| Formula | Space group | Case | Functional | Remark | Result |
|---|---|---|---|---|---|
| GdGa2 | P6/mmm | +1% uniaxial strain along [1-100] | GGA-PBEsol | - | density of states within about 0.2 eV of the Fermi level 0.495 states/eV per atom; mean Fermi velocity 5.058 10⁵ m/s; spin polarisation near the Fermi level -20.51 %; largest spin moment on one atom 6.845 μB; energy relative to the unstrained cell 0.993 meV/atom; uniaxial stress, positive in tension 1.529 GPa |
| InTe2 | P-3m1 | +0.5% biaxial strain in the (10-10) plane | r²SCAN | - | density of states within about 0.2 eV of the Fermi level 0.578 states/eV per atom; mean Fermi velocity 7.196 10⁵ m/s; energy relative to the unstrained cell 0.330 meV/atom; mean in-plane stress, positive in tension 0.350 GPa |
| HfZr$_2$N | #71 | -1.5% biaxial strain in the (001) plane | TM | - | density of states within about 0.2 eV of the Fermi level 0.569 states/eV per atom; mean Fermi velocity 3.661 10⁵ m/s |
| SrCuO$_2$ | #63 | -1% uniaxial strain along [010] | GGA-PBEsol | - | density of states within about 0.2 eV of the Fermi level 0.734 states/eV per atom; spin polarisation near the Fermi level -0.20 %; largest spin moment on one atom 0.041 μB |
| ZrRuCoAl | F-43m | on the lattice of ZrRuCoGa | PBEsol+SOC | - | density of states within about 0.2 eV of the Fermi level 0.164 states/eV per atom; largest spin moment on one atom 0.000 μB |
| Au$_2$Pb$_3$ | #194 | - | GGA-PBEsol | - | density of states within about 0.2 eV of the Fermi level 0.494 states/eV per atom |
| CoVO4 | Cmmm | +2% biaxial strain in the (100) plane | GGA-PBEsol | - | density of states within about 0.2 eV of the Fermi level 0.546 states/eV per atom; energy relative to the unstrained cell 13.03 meV/atom; mean in-plane stress, positive in tension 11.40 GPa |
| VPt$_7$ | #225 | - | LAK | - | density of states within about 0.2 eV of the Fermi level 1.342 states/eV per atom; spin polarisation near the Fermi level -13.93 %; largest spin moment on one atom 0.320 μB |
| CaAsF | #63 | - | vdW-DF3-opt2 | doubtful: the k-mesh, or the interpolation on it, may be too coarse | density of states within about 0.2 eV of the Fermi level 0.121 states/eV per atom |
| PbSi$_3$C$_2$Ge$_2$ | #115 | on the lattice of SnSi3C2Ge2 | r²SCAN | - | density of states within about 0.2 eV of the Fermi level 0.161 states/eV per atom |
| Al2Zr2TeSe | P4mm | +2% biaxial strain in the (110) plane | HSE06 | - | density of states within about 0.2 eV of the Fermi level 0.500 states/eV per atom |
| Ti$_2$MoN$_3$ | #71 | at 6 GPa | LAK | - | density of states within about 0.2 eV of the Fermi level 0.397 states/eV per atom |